First-principles data

formula & symmetry & method & remark & result \\
\hline
BaNi2(AsO4)2 & R-3 & r2SCAN+U & - & density 5.26 g/cm³; energy above the convex hull of competing phases -30 meV/atom \\
Ca2PbSnTe4 & R-3m & HSE06 hybrid DFT & - & heat of formation -1.07 eV/atom \\
SmCoAsO & No. 129 & r2SCAN meta-GGA & - & density 7.77 g/cm³; energy above the convex hull of competing phases -30 meV/atom; N(E_F) 0.23 per eV per atom \\
K2Ni3F8 & No. 12 & r2SCAN meta-GGA & the magnetic order is undecided & highest magnetic moment on any atom 1.71 μ_B; saturation magnetisation μ_0M_s 0.36 T; E(lowest non-FM order) − E(FM) 0.0 meV per magnetic atom \\
Ca3Ni3Al & No. 63 & r2SCAN meta-GGA & - & heat of formation -0.23 eV/atom \\
Fe2Al3 & No. 139 & r2SCAN meta-GGA & - & highest magnetic moment on any atom 1.23 μ_B; saturation magnetisation μ_0M_s 0.00 T; absolute spin polarisation at the Fermi level 0.00 %; E(lowest non-FM order) − E(FM) -38 meV per magnetic atom \\
Ba4Si3Br2 & No. 11 & r2SCAN+rVV10 & - & magnetic moment 0.00 μ_B/atom \\
Sc4CoNi2 & No. 139 & r2SCAN meta-GGA & not an altermagnet & current spin polarization along the optimal direction 0.00 %; max. AM spin splitting 0.00 eV; average altermagnetic (AM) splitting of opposite-spin bands 0.000 eV \\